Computed values

Crystal  Symmetry  System  Functional  Remark  Result
BVCGe  R3m  -  DFT-LDA  -  DOS within ~0.2 eV of EF 0.589 states/eV per atom; ⟨vF⟩ 2.470 10⁵ m/s
Na2F3  R-3c, No. 167  -  DFT (PBEsol)  -  DOS within ~0.2 eV of EF 1.843 states/eV per atom
GeSi4C5  R3m, No. 160  -  rev-vdW-DF2  -  DOS within ~0.2 eV of EF 0.168 states/eV per atom
Ca2BiNbO6  P4/mmm, No. 123  -  BLYP  -  DOS within ~0.2 eV of EF 0.122 states/eV per atom
C11b TaNi2  -  +1.5% (100) biaxial strain  DFT (PBE)  -  DOS within ~0.2 eV of EF 0.475 states/eV per atom; ⟨vF⟩ 3.915 10⁵ m/s; strain energy per atom 3.862 meV atom⁻¹; average in-plane stress (tensile positive) 3.140 GPa
Ba2NbTiO6  P4/mmm  -  DFT-LDA  -  DOS within ~0.2 eV of EF 0.202 states/eV per atom
LiAg7  Fm-3m, No. 225  sheared by +4.5% between the [001] and [110] axes  PBE+rVV10L  doubtful: the k-mesh, or the interpolation on it, may be too coarse  DOS within ~0.2 eV of EF 0.291 states/eV per atom
B1 ZrC  -  -  PW91  -  DOS within ~0.2 eV of EF 0.153 states/eV per atom; ⟨vF⟩ 5.594 10⁵ m/s
FeCo2Pd  P4mm, No. 99  -  r2SCAN meta-GGA  -  DOS within ~0.2 eV of EF 0.783 states/eV per atom; ⟨vF⟩ 3.544 10⁵ m/s; spin polarization around the Fermi energy -65.72 %; maximum spin magnetic moment on a single atom 3.076 Bohr magnetons
CdGeSe2  P-6m2, No. 187  -  revTPSS  doubtful  DOS within ~0.2 eV of EF 0.302 states/eV per atom
PdAu2Sn  Fm-3m  -  SCAN  -  DOS within ~0.2 eV of EF 0.410 states/eV per atom; ⟨vF⟩ 8.734 10⁵ m/s
ZrTi2O  Cmmm, No. 65  -  DFT (PBE)  -  DOS within ~0.2 eV of EF 0.719 states/eV per atom
LaNiGa2  Cmmm, No. 65  under 12 GPa  DFT (PBEsol)  -  DOS within ~0.2 eV of EF 0.691 states/eV per atom
ZrTi4N5  C2/m, No. 12  uniaxially strained by -2% along [010]  r2SCAN meta-GGA  -  DOS within ~0.2 eV of EF 0.388 states/eV per atom
SrAg2Hg  Cmcm, No. 63  uniaxially strained by +3.6% along [001]  DFT-LDA  -  DOS within ~0.2 eV of EF 0.408 states/eV per atom
Cd2FeClBr5  P3m1, No. 156  -2.25% (0001) biaxial strain  rVV10  -  DOS within ~0.2 eV of EF 0.364 states/eV per atom; spin polarization around the Fermi energy -100 %; maximum spin magnetic moment on a single atom 3.478 Bohr magnetons; strain energy per atom 5.641 meV atom⁻¹; average in-plane stress (tensile positive) -1.542 GPa